First-principles data

crystal & case & theory & remark & ferroelectric switching barrier [meV per formula unit] & ΔE between final and initial polarization states, E_final − E_initial, with dopants kept on their original sites [meV per formula unit] \\
\hline
wurtzite GaN with Gd on 8.33% of the cation sites & (0001) film at +2% biaxial strain, one quasi-random Ga44Gd4N48 cell, uniform polarization reversal through the layered hexagonal structure & r²SCAN & not checked against measurements & 423.2 & 0.5 \\